Calculated properties

compound	space group	system	method	remark	result
bare W(110)	-	ordered monolayer of the carboxylic acid C7H5F9O2 (R-COOH → RCOO* + ½ H2, R = 1H,1H,2H,2H-perfluorohexyl)	rev-vdW-DF2	not checked against measurements; a small difference, which magnifies errors; at one density or more, a carboxylate has bent over, and binds through its carbon too	reaction energy per additional molecule as coverage goes from 2.36 to 2.83 nm⁻² (negative if favourable) -1.7 eV; reaction energy per additional molecule as coverage goes from 2.83 to 3.54 nm⁻² (negative if favourable) -2.9 eV
ZnO	-	lead at the zinc position, charge +1, spin 1/2, about C3v symmetry, nucleus: Zn with 4 O at 1.96 to 2.02 Å, 5.19 Å from the atom with the most spin	HSE06	the isotropic part lacks core polarization	⁶⁷Zn Fermi contact parameter a 0.96 MHz; Zn-67 anisotropic HFCC A_dip (A∥ = A_iso + 2A_dip) 0.16 MHz
reaction Ir(EtCp)(chd)* → Ir(cyclo[C(CHCH3)CHCHCHCH])(chd)* + H* on Ir(211) precovered with 7.7 CO per nm²	-	1.82 nm² cell, chd: 1,3-cyclohexadiene	harmonic transition-state theory on rev-vdW-DF2	this method missed its lab check on clean surfaces' barriers; the barrier may be far too high, as the path may not begin at the reactant's lowest pose; may be too fast, as any rise to the separated fragments isn't counted	base-10 logarithm of the reaction probability per incident gas molecule at 300 °C, if not blocked by the layer -0.2
transition state 2 for aqueous-phase rupture of the Si–Ge bond by F⁻ in a Si(GeH3)(OH)2-GeH3 cluster representing SiGe	-	1 further explicit water, etchant at 1 mol/L, associative path; at this point: Si-Ge breaks	B3LYP-D4/C-PCM	-	Si–Ge distance to the leaving group 3.061 Å; magnitude of the imaginary wavenumber 83 cm^-1
bare C54-TiSi2(001)	-	F atom (bonded to Ti of the surface) of reacted SiMe3F (split into C3H9Si (on Si and Ti) and F (on Ti)), coverage 0.64 per nm²	RPBE ΔSCF on r²SCAN+rVV10 geometries	its lab check passed, but had no case like this; the thin slab distorts; the surface is metastable, as it has a lower form; other products may be lower	F 1s core-level binding energy relative to EF (calibrated against one experimental peak) 683.78 eV
bare Cu(110)	-	surface Cu atom (bonded to 7 Cu, and to C of the adsorbate; 0.1 Å above the adsorbate-free surface's top heavy atom; Cu-Cu 2.48 to 2.53 Å, Cu-adsorbate C 1.82 Å) beside the adsorbed product of the step CoCp(CO)2 → Co(C5H5)(CO)* + CO*, coverage 0.93 per nm²	r²SCAN on r²SCAN+rVV10 geometries	the product may have lower forms	atoms-in-molecules (AIM) charge on Cu in the ground state 0.16 e; Bader charge of Cu with the core hole (hole charge included) 0.58 e
AlSb (F-43m) with Mg on 6.25% of the Al sites (1.1×10²¹ cm⁻³)	-	periodic array of neutral dopants, at the undoped r2SCAN+rVV10 lattice, no spin-orbit coupling	LAK on r²SCAN geometries	the same calculation in HSE06 missed its lab check	calculated doping-induced change in the separation of the host-like conduction and valence band edges -0.022 eV
Ge (Fd-3m) doped with 1.56 at.% substitutional Zn (6.8×10²⁰ cm⁻³)	-	periodic charge-neutral doping, pristine r2SCAN lattice constants, SOC not included, using the L-valley conduction band edge	r2SCAN	not checked against measurements	Fermi energy below the valence band edge for jellium doping of the pure host to the same hole density 0.491 eV
single magnesium adatom on the germanium (100)-(2×1) surface with one hydrogen atom bonded to every dimer atom	-	-	PBEsol	the same calculation in r2SCAN+rVV10 missed its lab check on metal adatoms	ΔE_ads from the free atom (negative = exothermic) -0.527 eV
hydroxylated β-Ga2O3(010) (5.8 terminal + 5.8 bridging OH per nm²) with adsorbed NF3	-	0.73 intact molecules per nm²	r²SCAN+rVV10	at best metastable, as a reacted form is lower in r2SCAN+rVV10	net Bader charge of the adsorbate -0.01 e; adsorbate-induced shift of the vacuum level -0.05 eV
Sn on Pd's site in amorphous Pd80Si20	-	mean over sites	RPBE on r²SCAN geometries	not checked against measurements; a learned potential made the glass; sites were chosen for an easy hop of the host's atom	vacancy-mediated migration barrier into an adjacent Pd vacancy 0.14 eV
InGaZnO4 in the amorphous phase	-	In atom (bonded to 5 O; 2.74 Å from the defect) at an O vacancy holding one H (charge -1; as H on metal; the missing O was bonded to 1 Ga and 3 Zn; nearest metals Zn at 1.6 Å, Zn at 1.8 Å, Ga at 1.9 Å, Zn at 2.0 Å and In at 3.4 Å)	r2SCAN	such values missed their lab check, which had only other elements; a learned potential made the glass; metals trap two of the electrons, and in HSE06 such forms are almost never as stable as charge +1	¹¹⁵In C_Q 219 MHz; asymmetry parameter of the nuclear quadrupole interaction 0.46
amorphous In-Zn-O with In:Zn = 1:2	-	O atom (bonded to 1 In and 3 Zn at 1.98 to 2.08 Å), defect-free, melt-quenched sample 6	r2SCAN	such values missed their lab check; a learned potential made the glass	C_Q(¹⁷O) -3.28 MHz; asymmetry parameter of the nuclear quadrupole interaction 0.55
GaAlSb2	P-4m2	Hf on Al's site, an ordered alloy	DD-RSH-CAM	this method missed its lab check	maximum stable charge state 1 e; lower end of the stable charge-state range 0.00 e
interstitial H near the interface of pseudomorphic In0.5Ga0.5As on InP(001)	-	3.1 Å into the In0.5Ga0.5As from interface 1, bonded to 1 As at charge +1, bonded to 1 Ga at charge -1	TASK	one site in one model; the same calculation in HSE06 missed its lab check	effective correlation energy U_eff at charge state 0 -0.81 eV
gas-phase dissociative ionization e⁻ + Pt(C2Me2)(CO)2 → Pt(CO)2 + MeC≡CMe⁺ + 2 e⁻	-	C2Me2: 2-butyne	ωB97M-V//ωB97X-D3(BJ)	not checked against measurements	thermodynamic threshold (T = 0 K) 10.46 eV
gaseous RhI4	-	name: rhodium tetraiodide	G0W0@ωB97X-D3(BJ)//ωB97X-D3(BJ)	not checked against measurements	binding energy of occupied level 1, counted from the highest, with levels of like energy grouped 8.8 eV; binding energy of occupied level 2, counted from the highest, with levels of like energy grouped 9.0 eV; binding energy of occupied level 3, counted from the highest, with levels of like energy grouped 9.1 eV; binding energy of occupied level 4, counted from the highest, with levels of like energy grouped 9.2 eV; binding energy of occupied level 5, counted from the highest, with levels of like energy grouped 9.3 eV; binding energy of occupied level 6, counted from the highest, with levels of like energy grouped 9.3 eV
reaction Ru(Me-amd)2(CO)2(g) + Al(C2H5)3(g) → RuAl(s) + 5 C2H4(g) + 4 HCN(g) + 2 CO(g) + 9/2 H2(g)	-	Me-amd: N,N'-dimethylacetamidinate	CCSD(T) with measured sublimation enthalpies and rev-vdW-DF2's formation energy of the solid	-	change in enthalpy on reaction, ΔH, at 298 K 7.95 eV
hydroxylated monoclinic ZrO2 (-111) facet with 4.5 μ-OH groups per nm²	-	surface Zr atom (bonded to 6 O, and to Cl of the adsorbate; 1.7 Å below the adsorbate-free surface's top heavy atom) beside reacted HfCp2Cl2 (split into C10H10ClHf (on O) and Cl (on Zr)), adsorbate coverage of 0.75 per nm²	HSE06 ΔSCF on r²SCAN+rVV10 geometries	its lab check passed, but had no case like this; other products may be lower; less sure for a transition metal in a compound	Zr 3d5/2 relative binding energy (substrate line set to zero) 0.11 eV
the (11-28) twin boundary in WC-type TaN	-	-	LAK + Landauer transport	the same calculation in r2SCAN missed its lab check on pure metals' clean boundaries; sensitive to the cell, as the crystal has few channels	RA product 73.8 fΩ m²; mean electron reflection probability 58.1 %; Landauer conductance divided by cross-sectional area 0.007861 ×10¹⁵ S/m²
clean TiN(100) slab	-	F atom (bonded to Ti of the surface) of reacted hexafluoroacetylacetone (enol) (split into C5H2F5O2 (on Ti) and F (on Ti)), adsorbate coverage of 0.86 per nm²	RPBE ΔSCF on r²SCAN+rVV10 geometries	not checked against measurements; other products may be lower	core-level F 1s binding-energy shift (relative to F bonded to C in gaseous Hhfac, a mean over 3 such atoms, after adding the adsorbate-free surface's work function) -7.88 eV
amorphous In-Zn-O with In:Zn = 2:1	-	O atom (bonded to 4 In; 2.90 Å from the defect) at an O vacancy holding one H (charge +1; as H on metal; the missing O was bonded to 3 In; nearest metals In at 2.0 Å, In at 2.3 Å, In at 3.4 Å, In at 3.6 Å and In at 3.8 Å)	r2SCAN	not checked against measurements; a learned potential made the glass; without the cell's charged background, about 0.2 eV higher per unit of positive charge; with the core hole its sign may differ	initial-state O 1s core-level binding energy shift relative to the O average in the defect-free film 0.26 eV; ΔEB(O 1s, initial state) with respect to the same site in the defect-free cell -0.04 eV
second transition state in the aqueous cleavage of the Si-Ge bond of Si(OH)2-Ge on an edge of a ten-atom cage cut from silicon and capped with H, as on a (100) face, with Si elsewhere (a cluster model of SiGe) by HF	-	3 further explicit waters, etchant at 1 mol/L, associative path; at this point: Si-Ge breaks	B3LYP-D4/C-PCM	-	Si–Ge distance to the leaving group 3.061 Å; magnitude of the imaginary wavenumber 67 cm^-1
an O vacancy holding one H in amorphous Sn-Zn oxide (Sn:Zn = 2:1)	-	mean over sites	HSE06 (relaxed in HSE06) + transition-state theory with r²SCAN prefactors	a learned potential made the glass; not checked against measurements	log10 rate constant (s⁻¹) at 100 °C for M–H → M′–H transfer over the lowest barrier, q = +1 -13.0; log10 rate constant (s⁻¹) at 250 °C for M–H → M′–H transfer over the lowest barrier, q = +1 -5.6; log10 rate constant (s⁻¹) at 400 °C for M–H → M′–H transfer over the lowest barrier, q = +1 -1.5